Computed values

We ran SCAN on CuAu-ordered Ga2AsSb [P-4m2] and found that its E_f is -0.24 eV per atom. We ran PBE on intermetallic Ru5Cu2Al3 [P2/m] (remark: doubtful: it includes the strain energy of another functional's geometry) and found that its E_f is -0.18 eV per atom. We ran PBEsol on CoAgSnSb (cobalt silver tin antimonide) [Pmn21] (remark: doubtful: it includes the strain energy of another functional's geometry) and found that its E_f is 0.10 eV per atom. We ran r2SCAN on Sc2O3 (scandium oxide) [C2/m] and found that its E_f is -3.79 eV per atom. In experiments on Sc2O3 (cubic, Ia-3), the formation enthalpy is -1909 kJ/mol. When Cd3S2Se [P-3m1] is calculated with MS2 (remark: doubtful: it includes the strain energy of another functional's geometry), the E_f is -0.51 eV per atom. We ran PBEsol on Sr2ZrRuO6 [C2/m] (remark: doubtful: it includes the strain energy of another functional's geometry) and found that its E_f is -2.63 eV per atom. When Zr3Si3N8 [R-3m] is calculated with rSCAN (remark: doubtful: it includes the strain energy of another functional's geometry), the E_f is -1.14 eV per atom. We ran LDA on GeSb2S4 [R-3m] (remark: doubtful: it includes the strain energy of another functional's geometry) and found that its E_f is -0.15 eV per atom. We ran PBEsol on GaSc2N3 (gallium scandium nitride) [P3m1] and found that its E_f is -1.34 eV per atom. When intermetallic Ni3Cu4 [C2/m] is calculated with PBE (remark: doubtful: it includes the strain energy of another functional's geometry), the E_f is 0.05 eV per atom. When ordered MgS0.2Te0.8 [R3m] is calculated with PET-OMat-S (machine-learned potential), the E_f is -0.95 eV per atom. We ran MACE-MPA-0 (machine-learned potential) on Ta3C2 [P63/mmc] and found that its E_f is -0.42 eV per atom.